Computed values

1. a Σ9(221) grain boundary in Cu with C in hole 1: DFT (r2SCAN) GB excess volume 0.431 Å, area-specific resistance 0.521 fΩ m²
2. Σ3(112) GB in Cu with a vacancy at its compressed site: DFT (r2SCAN) GB excess volume 0.125 Å, area-specific resistance 0.108 fΩ m²
3. (10-12) GB in Ru missing one atom each at its spacious site and its tight site: DFT (r2SCAN) GB excess volume 0.0941 Å, area-specific resistance 0.536 fΩ m²
4. Σ5(310) grain boundary in Mo with C at interstitial site 1 and substitutional S at both the loose and tight sites (2-fold supercell): DFT (r2SCAN) GB excess volume 1.30 Å, area-specific resistance 1.432 fΩ m²